{"formula": "Ga₂Mo₂Ti(101)", "sg": "P4/mbm, #127", "case": "9.1 Å thin film", "xc": "r2SCAN-L", "remark": "doubtful: the cells may differ in a second way, such as a distortion that only some of them made, so their differences needn't come from the stated change", "density of states N(E) averaged over approximately EF ± 0.2 eV [states/eV per atom]": 0.625}
{"formula": "PtRu₆", "sg": "P-3m1, #164", "case": "substitutional Ni impurity at the Pt site, with 12.5% nickel", "xc": "HSE06", "density of states N(E) averaged over approximately EF ± 0.4 eV [states/eV per atom]": 0.706}
{"formula": "Li₂PtO₃ (lithium platinate)", "sg": "C2/m, #12", "case": "(010) facet, 4.5 Å thin film", "xc": "r2SCAN", "work function [eV]": 5.01}
{"formula": "MgO₂Zn(100)", "sg": "P4/nmm, #129", "case": "6.0 Å thin film", "xc": "SevenNet-0 (machine-learned potential)", "surface energy [J m-2]": 1.74}
{"formula": "TaMoN", "sg": "P4/nmm", "case": "V substituting for Ta, 1 in 8", "xc": "PET-MAD-S 1.6 (machine-learned potential)", "energy of substitution [eV]": 0.31}
{"formula": "MgZnGa", "sg": "C2/m", "xc": "LDA", "density of states N(E) averaged over approximately EF ± 0.4 eV [states/eV per atom]": 0.306}
{"formula": "W3MoSe6Te2", "sg": "Pmm2", "case": "I substituting for Te, 1 in 4", "xc": "SevenNet-l3i5+D3(BJ) (machine-learned potential)", "energy of substitution [eV]": 0.02}
{"formula": "Au₂RhSc₃", "sg": "P4/mmm, #123", "xc": "PET-OMat-S (machine-learned potential)", "ΔEf [eV per atom]": -0.87}
{"formula": "F₆HgRh", "sg": "R-3, #148", "case": "neutral Rh self-interstitial, 32 atoms/cell", "xc": "PBEsol+DMFT", "remark": "doubtful: the result may have an error that comes from the set-up or the analysis", "maximum dynamically screened moment of a d shell in the paramagnetic state [Bohr magnetons]": 0.027, "maximum equal-time d-shell moment [Bohr magnetons]": 0.859}
{"formula": "Cd₆HgS₆Se", "sg": "R3m, #160", "case": "neutral Cd vacancy (site 4 of 6), 42 atoms/cell", "xc": "PBEsol", "remark": "doubtful", "total spin moment ms of the cell [Bohr magnetons]": 0.243, "highest spin magnetic moment among all atomic sites [Bohr magnetons]": 0.047}
{"formula": "Rb2PdO2", "sg": "Cmc21", "case": "(010) surface, 22.3 Å film", "xc": "HSE06", "theoretical minimum direct band gap [eV]": 1.326}
{"formula": "B₄Co₄Fe₃Ni", "sg": "Cm, #8", "case": "substitutional Ru impurity at the Fe site (next to 4 B, 5 Co, 3 Fe and 3 Ni), substituted fraction x = 1/9", "xc": "MACE-MPA-0 (machine-learned potential)", "energy of substitution [eV]": 0.57}
{"formula": "Sb₆Y₅Zr", "sg": "C2/m, #12", "case": "neutral Y self-interstitial, 36 atoms/cell", "xc": "PBEsol", "density of states N(E) averaged over approximately EF ± 0.4 eV [states/eV per atom]": 0.421}
{"formula": "Pt₅Rh₆Ta", "sg": "Cmmm, #65", "case": "substitutional Ag impurity at the Pt site (site 2 of 3), substituted fraction x = 1/15", "xc": "BEEF-vdW", "remark": "doubtful: it includes the strain energy of another functional's geometry", "energy of substitution [eV]": 1.31}
{"formula": "NbWMo2", "sg": "F-43m", "case": "(110) surface, 9.0 Å film", "xc": "r2SCAN", "remark": "doubtful", "density of states N(E) averaged over approximately EF ± 0.2 eV [states/eV per atom]": 0.686}
{"formula": "Ga₂Se₅", "sg": "C2/m, #12", "case": "isolated sheet, number of layers: 1", "xc": "MGGAC", "E_vac − E_CBM [eV]": 3.82}
{"formula": "Ba₂Sr₂Zn", "sg": "I4/mmm, #139", "xc": "PBEsol", "C33 [GPa]": 20.98, "C44 [GPa]": 11.01, "νH": 0.231}
{"formula": "Ir₃Mo", "sg": "P6₃/mmc, #194", "case": "substitutional Co impurity at the Ir site, substituted fraction x = 1/18", "xc": "r2SCAN+rVV10", "remark": "doubtful: it includes the strain energy of another functional's geometry", "energy of substitution [eV]": 0.73}
{"formula": "PtPd4InGe", "sg": "P4/mmm", "xc": "v2-sregTM", "density of states N(E) averaged over approximately EF ± 0.4 eV [states/eV per atom]": 0.461}
{"formula": "Hf₂SSe₇Ti₂", "sg": "P3m1, #156", "case": "neutral antisite Ti on the Hf sublattice (next to 3 S and 3 Se), 36 atoms/cell", "xc": "optB88-vdW", "density of states N(E) averaged over approximately EF ± 0.4 eV [states/eV per atom]": 0.330}
{"formula": "SeTe₃W₂", "sg": "P-6m2, #187", "case": "neutral antisite Se on the Te sublattice (site 2 of 3), relative to the pure elements, supercell of 48 atoms", "xc": "r2SCAN+rVV10", "E_form [eV]": -0.78}
{"formula": "GaMgPt₂", "sg": "P4/mmm, #123", "case": "substitutional Ag impurity at the Pt site, substituted fraction x = 1/16", "xc": "HSE06", "density of states N(E) averaged over approximately EF ± 0.4 eV [states/eV per atom]": 0.224}
{"formula": "Ca₂IrO₆Rh", "sg": "C2/m, #12", "xc": "r2SCAN-L", "density of states N(E) averaged over approximately EF ± 0.4 eV [states/eV per atom]": 0.580, "highest spin magnetic moment among all atomic sites [Bohr magnetons]": 0.000}
{"formula": "Pd6InBi2", "sg": "P-62m", "xc": "MACE-MPA-0 (machine-learned potential)", "C44 [GPa]": 26.89, "νH": 0.396, "longitudinal sound speed in the polycrystalline material [km s⁻¹]": 3.510, "transverse sound velocity vt of the polycrystalline aggregate [km s⁻¹]": 1.457, "elastic Debye temperature θD [K]": 185.8}